DFT results

## Ca$_{2}$Cu$_{5}$Al$_{2}$ [P4/mmm, #123]
PET-OMAD-S (machine-learned potential) results
lowest optical phonon at the zone centre (negative if imaginary): -75.00 cm⁻¹

## ordered CsCaP$_{0.5}$As$_{0.5}$ [P4mm, #99]
DFT (PBEsol) results
lowest optical phonon at the zone centre (negative if imaginary): 45.25 cm⁻¹

## Ta3As4 [I4/mmm]
MACE-MPA-0 (machine-learned potential) results
lowest optical phonon at the zone centre (negative if imaginary): 59.37 cm⁻¹

## TiIr$_{2}$ [I4$_{1}$/amd, #141]
SevenNet-l3i5 (machine-learned potential) results
lowest optical phonon at the zone centre (negative if imaginary): 51.68 cm⁻¹

## NbCr$_{2}$InB$_{4}$ [Pmmm, #47]
PET-OMat-S (machine-learned potential) results
lowest optical phonon at the zone centre (negative if imaginary): 83.73 cm⁻¹

## LiMgAl$_{4}$ [F-43m, #216]
DFT (PBEsol) results
lowest optical phonon at the zone centre (negative if imaginary): 100.1 cm⁻¹

## Li2HSbS4 [P1]
MACE-MPA-0 (machine-learned potential) results
lowest optical phonon at the zone centre (negative if imaginary): 91.72 cm⁻¹

## Y$_{2}$Fe$_{2}$CGe$_{2}$ [C2/m, #12]
MACE-MPA-0 (machine-learned potential) results
lowest optical phonon at the zone centre (negative if imaginary): 101.2 cm⁻¹